Simulation summary

Crystal	Space group	System	Theory	Remark	Result
ZrNbCN	P3m1	-	r²SCAN+rVV10	-	electronic DOS in a window of about ±0.4 eV centered on the Fermi energy 0.263 states/eV per atom
HfRhPtZn	I$\bar{4}$m2	Au$_\text{Pt}$ center, 1 in 8	HSE06	-	electronic DOS in a window of about ±0.4 eV centered on the Fermi energy 0.261 states/eV per atom
Ta$_3$Nb$_3$W$_2$C$_4$	P3m1	-	SCAN+rVV10	-	electronic DOS in a window of about ±0.4 eV centered on the Fermi energy 0.352 states/eV per atom
Pd$_{13}$Tl$_9$	P$\bar{3}$m1	neutral Pd$_\text{i}$ center, 44-atom cell	LDA	-	electronic DOS in a window of about ±0.4 eV centered on the Fermi energy 0.381 states/eV per atom
Zr$_6$IrSn$_2$	P$\bar{6}$2m	Bi$_\text{Sn}$ center, 1 in 6	r²SCAN+SOC	-	electronic DOS in a window of about ±0.4 eV centered on the Fermi energy 0.904 states/eV per atom
TaWRu$_6$	P4/mmm	neutral B$_\text{i}$ center, 32-atom cell	HISS	-	electronic DOS in a window of about ±0.4 eV centered on the Fermi energy 0.661 states/eV per atom
Pt$_5$In$_2$	Cccm	neutral O$_\text{i}$ center, 28-atom cell	r²SCAN	-	electronic DOS in a window of about ±0.4 eV centered on the Fermi energy 0.491 states/eV per atom
Sc$_4$SnC$_2$Se	P$\bar{6}$m2	neutral V$_\text{Sc}$ center (site 2 of 2), 32-atom cell	LDA	-	electronic DOS in a window of about ±0.4 eV centered on the Fermi energy 0.335 states/eV per atom
Pt$_5$In$_3$	Pbam	-	r²SCAN+rVV10	-	electronic DOS in a window of about ±0.4 eV centered on the Fermi energy 0.308 states/eV per atom
MoP	P3m1	La$_\text{Mo}$ center, 1 in 18	HSE06	-	electronic DOS in a window of about ±0.4 eV centered on the Fermi energy 0.322 states/eV per atom
Fe$_2$B	I4/mcm	Ru$_\text{Fe}$ center, 1 in 16	r²SCAN-L	-	electronic DOS in a window of about ±0.4 eV centered on the Fermi energy 0.671 states/eV per atom; spin polarization near E$_F$ -19.05 %; M$_{tot}$ per cell 29.67 Bohr magnetons; largest atomic spin magnetic moment 2.106 Bohr magnetons
BaW$_4$O$_{12}$	Im$\bar{3}$m	P$_\text{O}$ center, 1 in 24	HSE06	-	electronic DOS in a window of about ±0.4 eV centered on the Fermi energy 0.137 states/eV per atom
DyAgCu$_4$	F$\bar{4}$3m	-	HSE06	doubtful: the cells may be in different spin or electronic states, so their differences needn't come from the stated change	electronic DOS in a window of about ±0.4 eV centered on the Fermi energy 0.751 states/eV per atom; spin polarization near E$_F$ -44.37 %; largest atomic spin magnetic moment 4.563 Bohr magnetons
ZrCo$_4$Pd	F$\bar{4}$3m	neutral V$_\text{Pd}$ center, 24-atom cell	r²SCAN	-	electronic DOS in a window of about ±0.4 eV centered on the Fermi energy 0.904 states/eV per atom; spin polarization near E$_F$ -60.94 %; M$_{tot}$ per cell 24.14 Bohr magnetons; largest atomic spin magnetic moment 1.828 Bohr magnetons
Ti$_2$W$_3$N$_5$	P$\bar{6}$m2	O$_\text{N}$ center (site 2 of 3), 1 in 20	r²SCAN	-	electronic DOS in a window of about ±0.4 eV centered on the Fermi energy 0.324 states/eV per atom
Sc$_4$PdZnAl$_2$	R$\bar{3}$m	neutral V$_\text{Zn}$ center, 32-atom cell	r²SCAN+D3(BJ)	-	electronic DOS in a window of about ±0.4 eV centered on the Fermi energy 0.622 states/eV per atom
Ca$_4$Ru$_4$BC$_3$	I4mm	-	GGA-PBEsol	-	electronic DOS in a window of about ±0.4 eV centered on the Fermi energy 0.531 states/eV per atom; VRH shear modulus G 40.08 GPa; E$_{VRH}$ 97.44 GPa; ω$_{max}$(Γ) of the simulation cell 604.6 cm^-1; mixing energy relative to CaRuB and CaRuC in the P4/nmm structure -9.948 meV atom⁻¹; longitudinal wave velocity of the polycrystalline aggregate 4.951 km/s
La$_2$Ni$_2$GeSi	P4mm	-	HISS	-	electronic DOS in a window of about ±0.4 eV centered on the Fermi energy 0.484 states/eV per atom
Sr2MgAu4Si3	P-4m2	-	GGA-PBEsol	-	electronic DOS in a window of about ±0.4 eV centered on the Fermi energy 0.385 states/eV per atom
Sn$_3$Ge$_4$Si$_5$	P1	neutral V$_\text{Ge}$ center (site 4 of 4), 24-atom cell	rev-vdW-DF2	-	electronic DOS in a window of about ±0.4 eV centered on the Fermi energy 0.197 states/eV per atom
MgNi	P6$_3$/mmc	neutral Mg$_\text{Ni}$ center, 36-atom cell	HSE06	-	electronic DOS in a window of about ±0.4 eV centered on the Fermi energy 0.427 states/eV per atom
Hf$_5$TiC$_2$N$_4$	P$\bar{3}$m1	-	r²SCAN+SOC	-	electronic DOS in a window of about ±0.4 eV centered on the Fermi energy 0.251 states/eV per atom
W$_3$CrB$_4$	P1	C$_\text{B}$ center (site 4 of 4), 1 in 16	HSEsol+SOC	-	electronic DOS in a window of about ±0.4 eV centered on the Fermi energy 0.306 states/eV per atom
MgTi3C	Pm-3m	Ag substituting for Mg, 1 in 7	HISS	-	electronic DOS in a window of about ±0.4 eV centered on the Fermi energy 0.390 states/eV per atom